Q: What does r2SCAN give for La2YRh9 (R-3m)?
A: The nearest-neighbour spacing d(Rh–Rh) is 2.60 angstrom, the NN Y–Rh separation is 3.04 angstrom and the NN La–Rh separation is 3.06 angstrom.

Task: estimate the r2SCAN+rVV10 result for (H3O)2GeF6·2H2O (P21/c).
Answer: NN O–H separation 0.98 angstrom, NN H–F separation 1.58 angstrom and NN Ge–F separation 1.78 angstrom

Task: estimate the r2SCAN+U result for Mg2Nb2VO8 (C2/c).
Answer: NN Nb–O separation 1.83 angstrom, NN Mg–O separation 1.98 angstrom and NN V–O separation 2.11 angstrom

Task: estimate the r2SCAN result for V4Sn2CN (P-3m1).
Answer: NN V–N separation 2.04 angstrom, NN V–C separation 2.06 angstrom and NN V–Sn separation 2.88 angstrom

Task: estimate the r2SCAN result for Sr4Rh7P6 (Im-3m).
Answer: NN Rh–P separation 2.47 angstrom and NN Sr–Rh separation 2.99 angstrom

Task: estimate the r2SCAN+rVV10 result for Hg2TeI (Ima2).
Answer: NN Hg–Te separation 2.71 angstrom and NN Hg–I separation 3.27 angstrom

Task: estimate the r2SCAN result for LaAg2In3 (C2/m).
Answer: nearest-neighbour spacing d(Ag–Ag) 2.79 angstrom, NN Ag–In separation 2.81 angstrom, nearest-neighbour spacing d(In–In) 2.82 angstrom and NN La–In separation 3.28 angstrom

Q: What does r2SCAN give for Sc6MgSn (P4/mmm)?
A: The nearest-neighbour spacing d(Sc–Sc) is 3.19 angstrom, the NN Sc–Sn separation is 3.19 angstrom and the NN Sc–Mg separation is 3.20 angstrom.